Computed values

Task: estimate the PBE result for HgZnS2 (mercury zinc sulfide) [P3m1, No. 156].
Answer: elastic stiffness constant C13 38.61 GPa, elastic stiffness constant C33 114.5 GPa, elastic stiffness constant C44 19.25 GPa, isotropic Poisson ratio (VRH) 0.332, speed of sound (longitudinal, polycrystalline) 3.831 km s⁻¹ and polycrystalline transverse sound velocity 1.921 km s⁻¹

Task: estimate the r²SCAN+rVV10 result for Hf3ZrO8 (hafnium zirconium oxide) [Amm2, No. 38] (uniaxial strain ε = +1.6% along [100]) (remark: doubtful).
Answer: direction-averaged hole mass mh (harmonic mean) 1.196 m₀

Q: What does PBEsol give for an atomically thin sheet of MoSe2 (molybdenum diselenide)?
A: The mean NN distance is 2.537 Å, the vertical distance between the top and bottom atoms is 3.457 Å, the lattice parameter a is 3.217 Å and the mean bond length between the Mo site and its 6 nearest neighbours is 2.537 Å.

Q: What does revPBE give for rock-salt YTe [Fm-3m]?
A: The enthalpy of formation is -1.30 eV atom⁻¹.